Simulation summary

Compound	Symmetry	Case	Theory	Frequency at 50% cumulative lattice thermal conductivity for 100 nm grains [cm^-1]	Frequency at 90% cumulative lattice thermal conductivity for 100 nm grains [cm^-1]
CaMnGe	P4/nmm, No. 129	at 300 K	r²SCAN	93	180
gallium(II) sulfide (GaS)	C2/m, No. 12	at 600 K	r2SCAN+rVV10	70	128
GeSiON₂	P2₁, No. 4	at 600 K	r²SCAN	115	245
La3ScO6	R-3	at 600 K	r²SCAN	56	143
Sr₂Pd₃O₈	C2/m, No. 12	at 600 K	r²SCAN	79	233
Sc₃SnS₆	R-3, No. 148	at 600 K	r²SCAN	50	170
O3-NaRhO₂	R-3m, No. 166	at 300 K	r²SCAN	147	248
indium(III) chloride (InCl₃)	C2/m, No. 12	at 300 K	r2SCAN+rVV10	42	118
CaCrO(AsO₄)	C2/c, No. 15	at 300 K	r2SCAN+U	93	350
Ca₃(SeO₄)(TeO₃)₂	P2₁, No. 4	at 300 K	r²SCAN	40	248
neodymium orthophosphate (NdPO₄)	P6₂22, No. 180	at 600 K	r²SCAN	63	301
Zr₂NiRuBi₂	I-42d, No. 122	at 300 K	r²SCAN	66	150
SmZnPO	R-3m, No. 166	at 300 K	r²SCAN	79	141
Ba₂Sn	Pnma, No. 62	at 600 K	r²SCAN	28	80
Sr₂YCu₂AlO₇	Ima2, No. 46	at 300 K	r²SCAN	88	504
Ba₄CoNbO₈	Cmmm, No. 65	at 600 K	r2SCAN+U	55	252